Q: What does Stillinger-Weber (force field) give for CdHg2ZnTe4 in P-4m2 (-2% biaxial strain in the (110) plane) (remark: without LO-TO splitting)?
A: The highest zone-center phonon frequency is 260 cm⁻¹.

Q: What does BEEF-vdW give for BeScAlSe4 in I-4 (remark: without LO-TO splitting)?
A: The highest zone-center phonon frequency is 443 cm⁻¹.

Task: estimate the HSEsol result for KIF2 in P6_3/mmc ((10-10)-plane biaxial strain: +1.5%) (remark: without LO-TO splitting).
Answer: highest zone-center phonon frequency 484 cm⁻¹

Task: estimate the DFT (r2SCAN) result for Ta2MoIr in P4/mmm (keeping the Ta2MoCo lattice) (remark: doubtful: differences from other cells or methods may come from unequal k-meshes, smearings or other settings; without LO-TO splitting).
Answer: highest zone-center phonon frequency 264 cm⁻¹